{"compound": "P6_3mc InN with a substitutional S_N concentration of 4.5×10²⁰ cm⁻³ (1.39% of N sites)", "system": "neutral dopants on a regular lattice, r2SCAN cell of the dopant-free crystal, SOC off", "method": "LAK on r²SCAN geometries", "remark": "not checked against measurements", "doped-to-undoped band velocity ratio at the Fermi surface, corrected for supercell band folding": 1, "unfolded-band spectral weight at k_F [%]": 99, "S contribution to the band at the Fermi level [%]": 0.5, "site-projected band weight at the Fermi surface (replaced atom, before doping) [%]": 0.8}
{"compound": "TiN/AlN/TiN stack in short circuit ((0001)-oriented wurtzite film, Ti-terminated (111) electrodes)", "system": "8 cation planes thick, rock-salt TiN strained to fit the film, abrupt single-domain model, with 1/3 N added for each outermost cation at its top interface", "method": "LDA on r²SCAN+rVV10 geometries", "remark": "not checked against measurements; such voltages were far off in lab checks, mostly with the wrong sign", "built-in potential difference at zero D field (electron SBH, top minus bottom) [V]": 0.62}
{"compound": "clean W(110) surface after addition of 4.7 O/nm²", "system": "recoil ejection of WO2 from the surface, kick along the outward normal to the group WO2 as a whole with ligands that it shared with its neighbours, which has 10 W-W and 4 O-W bonds to the surface and whose W lies 1.15 Å below the highest atom, 0.85 nm² cell at 0 K", "method": "r²SCAN molecular dynamics", "remark": "this method missed its lab check on differences between elements' cohesive energies; the threshold for a recoil of one of its atoms alone could be quite different", "threshold recoil energy (at which the W leaves as W) [eV]": 13.7}
{"compound": "a free-standing (001) film of 6 cation layers cut from θ (C2/m) Al2O3", "system": "indexed on a 11.8 × 2.9 × 5.6 Å cell, bare", "method": "r²SCAN+rVV10", "remark": "not checked against measurements; the k-mesh can miss a band edge", "mean IE of the two faces [eV]": 8.63, "electron affinity χ (two-surface average) [eV]": 4.70, "calculated energy gap (counting any surface states) [eV]": 3.9}
{"compound": "CH3NC(CH3)N_ads → CH3NC(CH2)N_ads + H_ads on aluminum-terminated NiAl(100)", "method": "rev-vdW-DF2", "remark": "not checked against measurements", "ΔE_r (each adsorbed species calculated separately) [eV]": -0.55}
{"compound": "reaction H2* → 2 H* on Al-terminated Al3Ti(110) precovered with 8.6 I per nm²", "system": "1.4 nm² surface supercell", "method": "harmonic transition-state theory on r²SCAN+rVV10//rev-vdW-DF2", "remark": "the same calculation in rev-vdW-DF2 missed its lab check on clean surfaces' barriers; the surface itself rearranges; the layer rearranges into a lower form than its reference; the layer has a lower arrangement that the search missed; counts from the reactant's rearranged layer; the top may be too high, as its layer is in a higher form than the reactant's; the search may have missed a lower arrangement of the layer; may include a further rebuilding of the surface; a lower path may have been missed; DFT didn't follow the whole path", "log10 of the forward rate coefficient in s⁻¹ at 200 °C": -3.4, "log10 of the forward rate coefficient in s⁻¹ at 300 °C": -1.1, "log10 of the forward rate coefficient in s⁻¹ at 400 °C": 0.5}
{"compound": "anatase TiO2", "space_group": "I4_1/amd, No. 141", "system": "Fe atom occupying a Ti lattice site, spin state with total moment 3 μB for defect charge +1 and 4 μB for defect charge 0", "method": "r2SCAN", "remark": "the same atoms are lower as another defect", "generalised configuration coordinate offset ΔQ between the +1 and 0 charge states [amu^½ Å]": 1.36, "largest atom displacement on changing charge state, +1/0 [Å]": 0.10}
{"compound": "a-Al2O3 on (-201)-oriented β-Ga2O3", "system": "Al atom (bonded to 4 O at 1.80 to 1.87 Å; 1.9 Å from the defect's centre; 2.6 Å into the amorphous Al2O3 from the interface) at an O vacancy (charge 0; 1.0 Å into the amorphous Al2O3 from the interface) in a stack", "method": "HSE06 ΔSCF", "remark": "atoms' shifts narrowly missed their lab check; one small model of the interface; the glass has partly ordered; the frozen core made Al's shifts 12% off in test molecules", "Al 2p binding energy shift relative to the average inside the defect-free amorphous Al2O3 [eV]": -0.45}
{"compound": "amorphous indium gallium zinc oxide with an atomic ratio of In:Ga:Zn = 5:1:3", "system": "O atom (bonded to 2 In and 2 Zn; 2.04 Å from the defect) at an O vacancy (charge +2; the missing O was bonded to 2 In and 1 Ga; nearest metals In at 1.4 Å, In at 2.5 Å, Zn at 2.9 Å, Ga at 3.0 Å and Zn at 3.3 Å)", "method": "HSE06 on r²SCAN geometries", "remark": "such values missed their lab check; a learned potential made the glass; includes a lasting rearrangement of the glass", "C_Q(¹⁷O) [MHz]": -1.92}
{"compound": "O2* → 2 O* on O-precovered Ir(211) (9.1 O/nm²)", "system": "1.09 nm² surface supercell", "method": "RPBE//rev-vdW-DF2", "remark": "the layer has a lower arrangement that the search missed; the layer rearranges into a higher form than its reference, and a lower one may exist; the search may have missed a lower arrangement of the layer; any barrier to entering the layer is left out", "apparent activation energy relative to the gas-phase reactant [eV]": 0.18}
{"compound": "lone rhodium adatom at an A step on Rh(111) whose edge has zinc in every second site", "method": "r²SCAN+rVV10", "remark": "this method missed its lab check on barriers; the slab's magnetism may be an artefact; the added element's arrangement is assumed", "hop barrier on the terrace at the top of the step [eV]": 0.207}
{"compound": "cubic GaSb", "system": "interstitial F (F_i) diffusion, path: the lowest for long-range travel, charge -1", "method": "r2SCAN", "remark": "not checked against measurements", "migration energy barrier [eV]": 0.67, "migration volume (positive if pressure raises the barrier) [Å³]": 0.9, "dE_m/dε for in-plane biaxial strain, (001) plane (ε > 0 in tension) [meV/%]": -4, "(∂E_m/∂ε)_min over orientations, uniaxial stress along [110], tension positive [meV/%]": -24, "(∂E_m/∂ε)_max over orientations, uniaxial stress along [110], tension positive [meV/%]": 20}
{"compound": "amorphous In-Ga-Zn oxide (In:Ga:Zn = 1:1:2)", "system": "Zn atom (neighbours O at 1.90, 1.92 and 2.05 Å; nearest metal Zn at 2.88 Å; 2.09 Å from the defect) at an O vacancy with one H 4.0 Å away (charge 0; as H on metal; the missing O was bonded to 2 In and 2 Zn; the metals nearest to the vacant site are Ga at 1.8 Å, In at 2.0 Å, Zn at 2.1 Å, Zn at 2.8 Å and Zn at 3.3 Å)", "method": "HSE06 on r²SCAN geometries", "remark": "a learned potential made the glass; this form is never the stable one in HSE06", "s-orbital spin population in the atom's PAW sphere [electrons]": 0.008, "p spin population ρ_p inside the atom's PAW sphere [electrons]": 0.022, "atomic d spin population ρ_d within the PAW radius [electrons]": 0.015}
{"compound": "amorphous indium gallium zinc oxide with an atomic ratio of In:Ga:Zn = 3:2:1", "system": "In atom (neighbours O at 2.10, 2.15, 2.15, 2.17, 2.36 and 2.36 Å; nearest metal Ga at 3.00 Å), defect-free quenched configuration #8", "method": "r2SCAN", "remark": "not checked against measurements; a learned potential made the glass", "In 1s binding energy shift in the initial-state approximation, relative to the In mean in the pristine film [eV]": 0.10}
{"compound": "monoclinic HfO2", "space_group": "P21/c", "system": "C on O's site next to Y on Hf's site, in its lowest form at each charge", "method": "HSE06", "remark": "not checked against measurements", "Ω_rel for q = +3 with E_F at the valence-band maximum [Å³]": 8.3, "V_rel (q = +3, E_F = CBM) [Å³]": 8.5, "linear strain dependence of the formation energy under in-plane biaxial tension on (001), defect charge +3, Fermi level pinned at the valence band edge [meV/%]": -212, "rate of change of formation energy with axial tensile strain, stress applied along [100] only, charge +3, electron chemical potential at the valence band maximum [meV/%]": -7}
{"compound": "zinc-blende ZnS(110), with one H2S for each top Zn, a third of them split into SH and H", "system": "band of the S-H stretch of weakly hydrogen-bonded SH2 bonded to Zn (the lower in wavenumber of 2 such; one mode per cell) at the reacting site before the step S-H* + MoO2Cl2 → S-MoO2Cl* + HCl, 1.2 nm² cell", "method": "r²SCAN+rVV10", "remark": "not checked against measurements", "infrared intensity I_⊥ (per cell, field perpendicular to the surface plane) [km/mol]": 1.4}
{"compound": "(101)-oriented alpha-cristobalite SiO2 with 4.9 Q3 Si-OH surface sites per nm²", "system": "band of the Si-O stretch of OH bonded to Si (mixed with the motion of the slab's own bonds; the higher in wavenumber of 2 such; one mode per cell) at the reacting site after the step O-HfCl3* + iPrOH → O-HfCl2(OiPr)* + HCl (earlier: HfCl4 binds at O-H and loses Cl as HCl), 1.6 nm² supercell", "method": "PBEsol", "remark": "another conformer than in r2SCAN+rVV10; the product may have lower forms", "average interatomic distance in the bonds that stretch [Å]": 1.622}
{"compound": "decomposition CH2CH* → CH2* + CH* on CuAl(001) in its η2 phase (Al/Cu-terminated, axes b < c < a)", "method": "harmonic transition-state theory on rev-vdW-DF2", "remark": "this method missed its lab check on barriers", "log10 of the forward rate coefficient in s⁻¹ at 200 °C": -4.4, "log10 of the forward rate coefficient in s⁻¹ at 300 °C": -1.3, "log10 of the forward rate coefficient in s⁻¹ at 400 °C": 0.9, "log₁₀(k_−1/s⁻¹), reverse step, per site with θ = 1 for each reacting adsorbate, T = 300 °C": -1.8}
{"compound": "reaction SiH3Cl* → SiH3* + Cl* on Si-terminated C54-TiSi2(111) precovered with 3.9 (Cp) per nm²", "system": "1.82 nm² surface supercell", "method": "RPBE//rev-vdW-DF2", "remark": "the layer has a lower arrangement that the search missed; the surface itself rearranges; DFT didn't follow the whole path", "apparent activation energy relative to the gas-phase reactant [eV]": 1.73}
{"compound": "Si(001)-2×1 with adsorbed Cl on all spectator sites", "system": "band of the Si-Si stretch of SiH bonded to two Cl and Si (mixed with the motion of the slab's own bonds; symmetric Si-Cl stretch of Cl bonded to Si; one mode per cell) at the reacting site after the step SiHCl3(g) → SiHCl2* + Cl* (at the two atoms of one dimer (bare Si and bare Si)), 2.4 nm² supercell", "method": "r²SCAN+rVV10", "remark": "not checked against measurements; the product may have lower forms; less sure, as it couples to atoms that were held", "infrared intensity I_⊥ (per cell, field perpendicular to the surface plane) [km/mol]": 1.7}
{"compound": "hydroxylated bixbyite In2O3(111), with 3.4 bridging OH per nm²", "system": "reaction O-Sn(iPr)(NMe2)2* + H2O → O-Sn(iPr)(NMe2)(OH)* + HNMe2 (co-reactant's ligand exchange; following O-H* + Sn(iPr)(NMe2)3 → O-Sn(iPr)(NMe2)2* + HNMe2; the grafted Sn is bonded to one O of the surface), 1.78 nm² cell", "method": "rev-vdW-DF2//r²SCAN+rVV10", "remark": "not checked against measurements", "adsorption energy prior to reaction, negative for binding [eV]": -0.63, "energy of the separated products relative to the separated reactants [eV]": 0.16, "reaction energy ΔE, separated reactants → separated products, at the most favorable site found [eV]": -0.17, "reaction energy from separated reactants to adsorbed products, before desorption [eV]": -0.99, "energy required to desorb the gaseous product [eV]": 1.15}
{"compound": "molybdenum carbide (Mo2C)", "space_group": "Pbcn, No. 60", "system": "interstitial Nb (Nb_i) diffusion, setting with a shortest and b longest", "method": "PBEsol on r²SCAN geometries", "remark": "not checked against measurements", "diffusion barrier along [20-1] [eV]": 1.42, "migration energy for three-dimensional diffusion [eV]": 1.54, "solution energy at the highest saddle point, relative to bulk Nb [eV]": 6.54, "relative energy of the true interstitial configuration, referenced to the most stable configuration with the atom on a host site [eV]": 0.60, "direct interstitial hopping barrier (no intermediate substitutional configuration) [eV]": 0.95}
{"compound": "Ni impurity at the (21-31) twin boundary of hcp Ru", "system": "Ru substitutional site, 1.7 Å off the boundary plane, 1 solute/0.93 nm²", "method": "r2SCAN", "remark": "this method missed its lab check", "E_seg vs. substitutional solute in bulk Ru (E_seg < 0: segregation favored) [eV]": -0.42}
{"compound": "the product complex of the gas-phase ligand exchange Ir(Me-amd)(CO)2 + SiH2Cl2 → IrCl(CO)2 + SiH2ClN(C(CH3)(NCH3))(CH3)", "system": "singlet; Me-amd: N,N'-dimethylacetamidinate", "method": "PBE0-D3(BJ)//ωB97X-D3(BJ)", "remark": "not checked against measurements", "enthalpy change from the free reactants at 298 K [kJ mol⁻¹]": -74.4}
{"compound": "indium gallium zinc oxide (InGaZnO4)", "space_group": "P2/m, No. 10", "system": "Hf atom occupying an In lattice site complexed with a Li atom occupying a Zn lattice site, Ga and Zn ordered in rows, charge +1, spin 1/2, on the In site with 6 O at a mean 2.19 Å, about C1 symmetry, nucleus: Li with 5 O at 1.93 to 2.23 Å, part of the defect, 2.14 Å from the atom with the most spin", "method": "r²SCAN on HSE06 geometries", "a_iso(⁷Li) [MHz]": -1.83, "anisotropic ⁷Li hyperfine constant b (A∥ = a + 2b) [MHz]": 1.57, "⁷Li quadrupolar coupling constant C_Q [MHz]": -0.11, "Voronoi atomic spin population ρ [electrons]": -0.004}
{"compound": "H transfer from adsorbed CH3NH2 to the Mo/Si-terminated tetragonal MoSi2(110) surface to give CH2NH2* and H*", "method": "r²SCAN+rVV10//rev-vdW-DF2", "remark": "the same calculation in rev-vdW-DF2 missed its lab check", "barrier height from the adsorbed reactant to the transition state [eV]": 1.53, "apparent activation energy relative to the gas-phase reactant [eV]": 0.11}
{"compound": "amorphous SiO2 with a monoclinic HfO2(001) overlayer", "system": "Si atom (bonded to 4 O at 1.58 to 1.80 Å; 3.1 Å from the defect's centre; 3.8 Å into the amorphous SiO2 from the interface) at an O vacancy (charge +2; 2.0 Å into the amorphous SiO2 from the interface) in a stack", "method": "r²SCAN ΔSCF on HSE06 geometries", "remark": "atoms' shifts narrowly missed their lab check; one small model of the interface; atoms move off their sites; the frozen core made Si's shifts 12% too large in test molecules", "Si 2p binding energy shift relative to the average inside the defect-free amorphous SiO2 [eV]": 1.52}
{"compound": "Al-N bond breaking by H2O, with assistance from NH3, in the water-solvated Al(OH)2(H2O)-NHAl(OH)2(H2O) cluster model of AlN", "system": "hydrolytic pathway, 1 M etchant, 3 added explicit waters", "method": "LC-ωPBE-D3(BJ)/SMD//B3LYP-D4", "remark": "this method missed its lab check; the metal has fewer neighbors than in many solids, so may react far more easily than its film; the metal may hold too few waters; ωB97M-V's barriers on metals are below measured ones; forms with a further bridge, which can be much lower, were left out", "log₁₀(k_TST/s⁻¹) per bond (25 °C, [etchant] = 1 M)": 3.7}
{"compound": "Si2N2O", "space_group": "Cmc2_1, No. 36", "system": "F atom occupying an O lattice site complexed with a P atom occupying a Si lattice site, charge -1, spin 1/2, about C1 symmetry, nucleus: N with 2 Si at 1.66 to 1.67 Å and 1 P at 2.13 Å, 2.13 Å from the atom with the most spin", "method": "HSE06", "remark": "this charge is never the stable one", "p contribution to the site's PAW-sphere spin magnetisation [electrons]": 0.074}
{"compound": "InP", "space_group": "F-43m", "system": "As on In's site at the P core of the 30° Shockley partial, Burgers vector 1/6⟨112⟩, line along ⟨110⟩, glide plane (111), core structure: glide set, with its core atoms paired along the line, one defect per 16.7 Å of line", "method": "r2SCAN", "nearest-neighbor distance of As in bulk, q = +1 [Å]": 2.47, "Löwdin atomic charge on As in the bulk (q = +1) [e]": 0.35, "Hirshfeld-projected atomic moment of arsenic in the bulk for defect charge +1 [μ_B]": 0.09}
{"compound": "a-In-Ga-O (cation ratio In:Ga = 1:2)", "system": "14 non-hydroxyl O atoms (those within 4 Å of the defect) at interstitial H (charge +1; as a hydroxyl; nearest metals Ga at 2.3 Å, Ga at 2.4 Å, In at 2.8 Å, Ga at 3.0 Å and Ga at 3.0 Å)", "method": "r2SCAN", "remark": "not checked against measurements; a learned potential made the glass; without the cell's charged background, about 0.2 eV higher per unit of positive charge", "initial-state contribution to the mean oxygen 1s binding-energy shift from the same atoms in the absence of the defect [eV]": 0.15}
{"compound": "gaseous GaH2(OMe)", "system": "name: dihydrido(methoxo)gallium", "method": "G0W0@ωB97X-D3(BJ)//ωB97X-D3(BJ)", "remark": "not checked against measurements", "BE of occupied level 8 (levels counted from the highest, degeneracies grouped) [eV]": 26.6, "BE of occupied level 9 (levels counted from the highest, degeneracies grouped) [eV]": 30.4}